When W substituting for Cr in V3Cr2 (space group I4/mmm) (1 in 10) is calculated with r²SCAN+rVV10, the energy of substitution is 0.06 eV.

When a Be-for-Mg substitution (BeMg) in magnesium cadmium mercury telluride Mg2Cd3HgTe6 (space group No. 115) (substitution level 1/8) is calculated with PET-OMAD-S (machine-learned potential), the energy of substitution is 1.22 eV.

When an Y-for-Ba substitution (YBa) in cubic perovskite barium zirconium oxide (substitution level 1/8) is calculated with HSE (remark: doubtful: it includes the strain energy of another functional's geometry), the energy of substitution is 1.87 eV.

When a Ga-for-Sb substitution (GaSb) in famatinite-type Cu3SbSe4 (substitution level 1/4) is calculated with r²SCAN+D3(BJ), the energy of substitution is -1.51 eV.

We ran LDA on a Te-for-P substitution (TeP) in tantalum cobalt phosphide Ta4CoP (space group No. 97) (substitution level 1/4) (remark: doubtful: it includes the strain energy of another functional's geometry) and found that its energy of substitution is 3.52 eV.

When a vanadium-for-Bi substitution (3-fold site) in laitakarite (Bi4Se3) (space group No. 166) (substitution level 1/16) is calculated with mBEEF (remark: doubtful: it includes the strain energy of another functional's geometry), the energy of substitution is 1.39 eV.

When a Pb-for-Al substitution (PbAl) in AlAs3In3P (space group No. 6) (substitution level 1/4) is calculated with HSE (remark: doubtful: it includes the strain energy of another functional's geometry), the energy of substitution is 1.88 eV.

We ran SevenNet-0+D3(BJ) (machine-learned potential) on a Nb-for-Ti substitution (NbTi) in cesium silver titanium sulfide Cs2Ag2TiS4 (space group No. 132) (substitution level 1/4) and found that its energy of substitution is 1.13 eV.

When P substituting for N in Sr4In2N (space group I41/amd) (1 in 4) is calculated with HSE, the energy of substitution is -0.19 eV.

We ran MACE-MPA-0 (machine-learned potential) on a Si-for-C substitution (SiC) in lanthanum ruthenium zinc carbide LaRu2Zn2C (space group No. 123) (substitution level 1/4) and found that its energy of substitution is -0.62 eV.

When a Bi-for-In substitution (BiIn) in pyrochlore indium pyrosilicate (substitution level 1/8) is calculated with BEEF-vdW (remark: doubtful: it includes the strain energy of another functional's geometry), the energy of substitution is 1.51 eV.

When Na substituting for Nb in Nb3Te (space group Pm-3n) (1 in 24) is calculated with GGA-PBEsol, the energy of substitution is 2.60 eV.

When an Al-for-Fe substitution (Al_Fe) in V-Fe-Ir compound V6FeIr (space group No. 200) (substitution level 1/4) is calculated with LDA (remark: doubtful: it includes the strain energy of another functional's geometry), the energy of substitution is 0.29 eV.

We ran GGA-PBEsol on a Ta-for-Nb substitution (TaNb) in niobium iron phosphide Nb4FeP (space group No. 124) (substitution level 1/16) and found that its energy of substitution is -0.02 eV.

We ran r²SCAN+D3(BJ)-ATM on a S-for-O substitution (S_O) (site 3 of 4) in vanadium titanium molybdenum oxide V2TiMoO8 (space group No. 35) (substitution level 1/16) (remark: doubtful: it includes the strain energy of another functional's geometry) and found that its energy of substitution is 4.21 eV.

We ran MACE-MPA-0 (machine-learned potential) on a Hf-for-Sc substitution (HfSc) in Sr-Mg-Sc-Au compound SrMgSc2Au4 (space group No. 166) (substitution level 1/8) and found that its energy of substitution is 0.76 eV.

When a Si-for-As substitution (SiAs) (site 2 of 2) in As2In6PSb3 (space group No. 156) (substitution level 1/6) is calculated with mBEEF (remark: doubtful: it includes the strain energy of another functional's geometry), the energy of substitution is 1.56 eV.

We ran optB88-vdW on an Ag-for-Sn substitution (AgSn) in cubic barium metastannate (space group No. 221) (substitution level 1/7) (remark: doubtful: it includes the strain energy of another functional's geometry) and found that its energy of substitution is 6.12 eV.

When V substituting for Si in stannite Cu2ZnSiTe4 (space group I-42m) (1 in 4) is calculated with GGA-PBEsol (remark: doubtful), the energy of substitution is 0.38 eV.

We ran r²SCAN on Mn substituting for V in V2Ru3 (space group I4/mmm) (1 in 10) and found that its energy of substitution is 0.31 eV.

When Ti substituting for Y in SrYF5 (space group C2/c) (1 in 4) is calculated with r²SCAN+rVV10 (remark: doubtful: it includes the strain energy of another functional's geometry), the energy of substitution is 3.52 eV.

We ran r²SCAN+D3(BJ) on a Se-for-O substitution (SeO) (site 4 of 4) in lanthanum zinc oxide La2ZnO4 (space group No. 2) (substitution level 1/16) and found that its energy of substitution is 2.04 eV.

We ran MACE-MPA-0 (machine-learned potential) on Ag substituting for Cu in Hf3Cu2Zn3 (space group P-62m) (1 in 6) (remark: doubtful: it relaxed to a cell whose proportions differ from the given one's by over 8%) and found that its energy of substitution is 0.77 eV.

When Sn substituting for Bi in Ti2Bi (space group I4/mmm) (1 in 10) is calculated with HSE (remark: doubtful: it includes the strain energy of another functional's geometry), the energy of substitution is -0.29 eV.

We ran AM05 on Sc substituting for Sr in Ba5Sr2Ca5 (space group C2/m) (1 in 6) (remark: doubtful: it includes the strain energy of another functional's geometry) and found that its energy of substitution is 1.02 eV.

When a C-for-N substitution (CN) (next to 1 Al, 3 Sc and 2 Y) in yttrium scandium aluminum nitride YSc4AlN6 (space group No. 8) (substitution level 1/12) is calculated with r²SCAN, the energy of substitution is 4.29 eV.

We ran GGA-PBEsol on an I-for-Te substitution (ITe) (site 4 of 7) in cadmium mercury zinc telluride Cd2Hg4ZnTe7 (space group No. 8) (substitution level 1/21) (remark: doubtful) and found that its energy of substitution is 0.26 eV.

We ran r²SCAN on Te substituting for S (site 3 of 3) in Zr2SnS6 (space group P-3m1) (1 in 24) (remark: doubtful: it includes the strain energy of another functional's geometry) and found that its energy of substitution is 1.25 eV.

When Cr substituting for Zn in ZnTe (space group P6422) (1 in 12) is calculated with GGA-PBEsol, the energy of substitution is 1.41 eV.

We ran SOGGA on a Si-for-Te substitution (SiTe) in Bi2O2Te (bismuth oxytelluride) (space group No. 139) (substitution level 1/5) (remark: doubtful: it includes the strain energy of another functional's geometry) and found that its energy of substitution is 3.23 eV.

When a C-for-B substitution (C_B) (site 1 of 3) in niobium vanadium molybdenum boride NbVMo2B4 (space group No. 38) (substitution level 1/12) is calculated with GGA-PBEsol, the energy of substitution is 1.85 eV.

When Ir substituting for Ta in LaTaO4 (space group Cmc21) (1 in 4) is calculated with vdW-DF-C09 (remark: doubtful: it includes the strain energy of another functional's geometry), the energy of substitution is 8.55 eV.